First-principles data

- Ru [P6$_3$/mmc, No. 194], hop of a single Ir impurity into an adjacent Ru vacancy, 2.7 Å hop along (1, 1, 0) in fractional coordinates: RPBE (remark: not checked against measurements) forward hop barrier 2.36 eV
- amorphous InGaZnO$_4$ with a low mass density of 5.53 g cm⁻³, O atom (bonded to 2 In and 2 Zn; 3.46 Å from the defect) at interstitial H (charge -1; as a hydroxyl; nearest metals Ga at 2.4 Å, Zn at 2.5 Å, In at 3.1 Å, Ga at 3.4 Å and Zn at 3.6 Å): r²SCAN (remark: not checked against measurements; a learned potential made the glass; metals trap two of the electrons, and in HSE06 such forms are almost never as stable as charge +1; includes a lasting rearrangement of the glass; without the cell's charged background, about 0.2 eV higher per unit of positive charge; with the core hole its sign may differ) initial-state O 1s core-level binding energy shift relative to the O average in the defect-free film -0.16 eV, O 1s BE shift (initial state only, same atom, defective minus pristine) 0.20 eV
- gallium zinc oxide (amorphous, 1 Ga per 2 Zn), Ga atom (bonded to 4 O at 1.80 to 1.90 Å) (the higher in coupling of 2 such), defect-free, melt-quenched sample 1: HSE06 on r2SCAN geometries (remark: such values missed their lab check; a learned potential made the glass; the sign means little, as η is near 1) nuclear quadrupole coupling constant C_Q of ⁷¹Ga 16.6 MHz
- gas-phase dissociative electron attachment e⁻ + HiPr-amd → CH3CHNC(CH3)NHCH(CH3)2⁻ + CH3, parent molecule: N,N'-diisopropylacetamidine: PBE0-D3(BJ)//ωB97X-D3(BJ) (remark: not checked against measurements) thermochemical onset at 0 K 3.07 eV